Simulation summary

Calculations on Bi2O5Se (Cc, No. 9) with r²SCAN yield a clamped-ion permittivity ε∞ computed with the r2SCAN functional of 5.59.
Calculations on AlLuO3 (R3c, No. 161) with r²SCAN yield a clamped-ion permittivity ε∞ computed with the r2SCAN functional of 3.87.
Calculations on Tl4Ba3O5 (R3m) with r²SCAN yield a clamped-ion permittivity ε∞ computed with the r2SCAN functional of 6.66.
Calculations on Cs2SeCl6 (Fm-3m) with r²SCAN yield a clamped-ion permittivity ε∞ computed with the r2SCAN functional of 3.41.
With r²SCAN, we obtain for N2H8S4 (C2, No. 5) a clamped-ion permittivity ε∞ computed with the r2SCAN functional of 3.42.
Calculations on Al2Si3O8F2 (Cm) with r²SCAN yield a clamped-ion permittivity ε∞ computed with the r2SCAN functional of 2.21.
Calculations on RbLiGe2S5 (P2221) with r²SCAN yield a clamped-ion permittivity ε∞ computed with the r2SCAN functional of 4.68.
Calculations on Li9SbAs2 (I4/mmm, No. 139) with r²SCAN yield a clamped-ion permittivity ε∞ computed with the r2SCAN functional of 7.92.
Calculations on KSi2BO6 (R3) with r²SCAN yield a clamped-ion permittivity ε∞ computed with the r2SCAN functional of 2.40.
With r²SCAN, we obtain for RaLu2O4 (Cmcm) a clamped-ion permittivity ε∞ computed with the r2SCAN functional of 4.14.
With r²SCAN, we obtain for KAsSeS (Cm) a clamped-ion permittivity ε∞ computed with the r2SCAN functional of 7.21.
Calculations on NbSBr (R3m, No. 160) with r²SCAN yield a clamped-ion permittivity ε∞ computed with the r2SCAN functional of 10.09.